Computed values

Calculations on In6N4PAs in P3m1 with vdW-DF-C09 yield a formation energy per atom of -0.03 eV per atom.
With r²SCAN, we obtain for MnCuS2 in R-3m (remark: doubtful: it relaxed to a cell whose proportions differ from the given one's by over 8%) a formation energy per atom of -0.61 eV per atom.